First-principles data

When a neutral molybdenum antisite on the tantalum site (Mo_Ta) in TaMo4Si3 (space group C2/c, No. 15) (32-atom cell, chemical potentials of the pure elements) is calculated with DFT (PBEsol), the ΔEf is -0.08 eV.
When KCaAs (100) (space group P4/nmm, No. 129) (7.6 Å thick film) is calculated with HSE06 hybrid DFT, the average nearest-neighbor distance is 2.984 Å, the distance between the top and bottom atomic planes of the slab is 5.141 Å and the minimum interatomic distance is 2.812 Å.